TaAs2(001) (space group I4/mmm) (8.5 Å film) was studied in DFT (PBEsol), where its density of states within about 0.2 eV of the Fermi level equals 0.512 states/eV per atom.
MgZr4Cu (space group P4/mmm) was studied in r2SCAN meta-GGA, where its density of states within about 0.2 eV of the Fermi level equals 0.717 states/eV per atom.
Within BEEF-vdW, LaYIrGa(010) (space group Amm2) (4.2 Å film) is found to have a density of states within about 0.2 eV of the Fermi level of 1.020 states/eV per atom.
BaMgAu(10-10) (space group P-62m) (21.0 Å film) was studied in HSE06 hybrid DFT, where its density of states within about 0.2 eV of the Fermi level equals 0.625 states/eV per atom.
Within HSE06 hybrid DFT, FeAl5(001) (space group Pmma) (6.9 Å film) is found to have a density of states within about 0.2 eV of the Fermi level of 0.343 states/eV per atom.
Cu4ZnAl(010) (space group C2/m) (3.5 Å film) was studied in DFT-LDA (remark: doubtful), where its density of states within about 0.2 eV of the Fermi level equals 0.505 states/eV per atom.
The (10-10) surface of Sc2C (space group P-3m1) (11.4 Å film) was studied in r2SCAN meta-GGA, where its density of states within about 0.2 eV of the Fermi level equals 0.920 states/eV per atom.
Within DFT (PBEsol), the (100) surface of Ta2NbMo5 (space group I4/mmm) (4.5 Å film) is found to have a density of states within about 0.2 eV of the Fermi level of 1.227 states/eV per atom.
A (100) surface slab of RhPt5 (about 10 Å thick, with Pd for the outermost Pt) was studied in optB88-vdW, where its density of states within about 0.2 eV of the Fermi level equals 1.858 states/eV per atom.
Within HSE06 hybrid DFT, TiPt5(100) (space group Cmmm) (5.8 Å film) is found to have a density of states within about 0.2 eV of the Fermi level of 0.431 states/eV per atom.
TiCoPtGa(100) (space group I-4m2) (7.7 Å film) was studied in DFT (PBEsol), where its density of states within about 0.2 eV of the Fermi level equals 0.694 states/eV per atom.
Within HISS, MgNb2Rh3(110) (space group P4/mmm) (8.3 Å film) is found to have a density of states within about 0.2 eV of the Fermi level of 0.533 states/eV per atom.
Within DFT (PBEsol), Ni6BSn2(111) (space group Fm-3m) (17.4 Å film) is found to have a density of states within about 0.2 eV of the Fermi level of 0.675 states/eV per atom.
Within HSE06 hybrid DFT, BaLaAu4(100) (space group I-4m2) (4.2 Å film) is found to have a density of states within about 0.2 eV of the Fermi level of 0.494 states/eV per atom.
Au5Al(10-10) (space group P-62m) (4.3 Å film) was studied in HSE06 hybrid DFT (remark: doubtful), where its density of states within about 0.2 eV of the Fermi level equals 0.262 states/eV per atom.
Ta2NbWC4 (space group R3m) was studied in HSE06 hybrid DFT, where its density of states within about 0.2 eV of the Fermi level equals 0.293 states/eV per atom.
Within r2SCAN+SOC, the (001) surface of Y2GeSb (space group Cmcm) (8.2 Å film) is found to have a density of states within about 0.2 eV of the Fermi level of 0.346 states/eV per atom.
Within HSE06 hybrid DFT, a (010) surface slab of Zr2ZnAl (about 8 Å thick (on the ordered crystal's own axes)) is found to have a density of states within about 0.2 eV of the Fermi level of 0.804 states/eV per atom.
Within r2SCAN+SOC, Nb3Si2(100) (space group P4/mbm) (16.8 Å film) is found to have a density of states within about 0.2 eV of the Fermi level of 0.594 states/eV per atom.
Within HSE06 hybrid DFT, RhIr2Te6(110) (space group C2/m) (7.9 Å film) is found to have a density of states within about 0.2 eV of the Fermi level of 0.418 states/eV per atom.
The (100) surface of CaRuCoAs2 (space group I-4m2) (7.9 Å film) was studied in OFR2, where its density of states within about 0.2 eV of the Fermi level equals 0.654 states/eV per atom.
Within DFT (PBEsol), Ti2Ag3(110) (space group P4/nmm) (4.7 Å film) is found to have a density of states within about 0.2 eV of the Fermi level of 0.903 states/eV per atom, a spin polarisation near the Fermi level of -3.10 % and a largest spin moment on one atom of 0.889 μB.
Within DFT-LDA, a two-dimensional structure of VCl3 (space group C2/m) (1 layer) is found to have a density of states within about 0.2 eV of the Fermi level of 1.001 states/eV per atom, a spin polarisation near the Fermi level of 100 % and a largest spin moment on one atom of 1.795 μB.
The (100) surface of Zr3Nb2N5 (space group C2/m) (4.6 Å film) was studied in HSE06 hybrid DFT, where its density of states within about 0.2 eV of the Fermi level equals 0.469 states/eV per atom.
VRh (space group P4/mmm) was studied in r2SCAN meta-GGA, where its density of states within about 0.2 eV of the Fermi level equals 1.028 states/eV per atom and its mean Fermi velocity equals 4.612 10⁵ m/s.
Within HISS, ZrTa3Al2C2 (space group P3m1) is found to have a density of states within about 0.2 eV of the Fermi level of 0.270 states/eV per atom.
CoPd3Ni4(100) (space group I4/mmm) (5.5 Å film) was studied in DFT (PBEsol), where its density of states within about 0.2 eV of the Fermi level equals 1.439 states/eV per atom, its spin polarisation near the Fermi level equals -74.20 % and its largest spin moment on one atom equals 2.031 μB.
The (010) surface of TaNiGe (space group Pnma) (7.5 Å film) was studied in HSE06 hybrid DFT, where its density of states within about 0.2 eV of the Fermi level equals 0.459 states/eV per atom.
Within HSEsol, Zn4Al3(0001) (space group P63/m) (9.2 Å film) is found to have a density of states within about 0.2 eV of the Fermi level of 0.299 states/eV per atom.
Within DFT (PBEsol), Pt6Ni2Al(100) (space group C2/m) (8.1 Å film) is found to have a density of states within about 0.2 eV of the Fermi level of 1.429 states/eV per atom, a spin polarisation near the Fermi level of -29.29 % and a largest spin moment on one atom of 0.700 μB.
Within HISS, Ti2MoFe(110) (space group P4/mmm) (4.3 Å film) is found to have a density of states within about 0.2 eV of the Fermi level of 0.957 states/eV per atom.
YScSe2 (space group R3m) was studied in HSE06 hybrid DFT, where its density of states within about 0.2 eV of the Fermi level equals 0.205 states/eV per atom and its mean Fermi velocity equals 3.226 10⁵ m/s.